Simulation summary

BEEF-vdW run on Rh8Ni (I4/mmm), at 4 GPa finished: average DOS within approximately ±0.2 eV of the Fermi level = 1.596 states/eV per atom
r²SCAN run on Mn4CuC2As (P-6m2) finished: average DOS within approximately ±0.2 eV of the Fermi level = 0.392 states/eV per atom, spin polarisation of the electronic states near the Fermi level = -19.75 %, Hill shear modulus = 66.67 GPa, Young's modulus (Voigt–Reuss–Hill average) = 171.9 GPa, elastic stiffness c11 = 253.3 GPa, elastic stiffness c12 = 117.8 GPa
r²SCAN run on ordered Sn₂.₅Si₀.₅C₂ (Cm) finished: average DOS within approximately ±0.2 eV of the Fermi level = 0.121 states/eV per atom
vdW-DF3-opt1 run on Cu₂GeS₃ (Imm2) finished: average DOS within approximately ±0.2 eV of the Fermi level = 0.097 states/eV per atom
HSEsol run on Ba2AgCd4Al3 (P-4m2), on the lattice of Ba2AgIn4Al3 (remark: doubtful) finished: average DOS within approximately ±0.2 eV of the Fermi level = 0.514 states/eV per atom
rev-vdW-DF2 run on TiZrHfTe₆ (Cm), +2% uniaxial strain along [010] finished: average DOS within approximately ±0.2 eV of the Fermi level = 0.375 states/eV per atom, E_strain = 2.236 meV per atom, σ (uniaxial, tension positive) = 1.276 GPa
HSE run on WFe₅Si₄ (P4/mmm) finished: average DOS within approximately ±0.2 eV of the Fermi level = 0.181 states/eV per atom, Hill shear modulus = 153.3 GPa, Young's modulus (Voigt–Reuss–Hill average) = 393.6 GPa, elastic stiffness c11 = 588.8 GPa, elastic stiffness c12 = 148.6 GPa, elastic stiffness c13 = 179.6 GPa
LDA run on HgGeTe (P3m1) finished: average DOS within approximately ±0.2 eV of the Fermi level = 0.308 states/eV per atom, average electron speed at the Fermi level = 7.900 10⁵ m/s
r²SCAN run on CoTa₇ (Pm-3), +1.5% biaxial strain in the (001) plane, other dimensions held finished: average DOS within approximately ±0.2 eV of the Fermi level = 0.933 states/eV per atom, E_strain = 11.13 meV per atom, average in-plane stress (tensile positive) = 6.747 GPa
r2SCAN+rVV10 run on MoVPtS₆ (Cm), at 1 GPa finished: average DOS within approximately ±0.2 eV of the Fermi level = 0.335 states/eV per atom
GGA-PBEsol run on Ag₄AuEr (F-43m) (remark: not the ground state; doubtful) finished: average DOS within approximately ±0.2 eV of the Fermi level = 1.917 states/eV per atom, spin polarisation of the electronic states near the Fermi level = -70.80 %
vdW-DF3-opt1 run on Zr2FeSi2 (C2/m) finished: average DOS within approximately ±0.2 eV of the Fermi level = 0.556 states/eV per atom